Calculated properties

Ge₂H₈N₂ in No. 14 was studied in HSE06+D3, where its density equals 2.208 g/cm³, its mean distance to the nearest neighbour equals 1.273 Å, its lattice constant a equals 5.479 Å, its lattice constant b equals 6.219 Å, its lattice constant c equals 8.799 Å and its β of the conventional cell equals 114.5 °.